Crystal & Space group & System & Theory & avg. NN distance rNN [Å] & Film thickness t from the outermost nuclear positions [Å] & Shortest interatomic contact [Å] \\
\hline
CaFe2Si2 & I4/mmm & (101) surface, 10.8 Å film & r2SCAN & 2.408 & 9.968 & 2.219 \\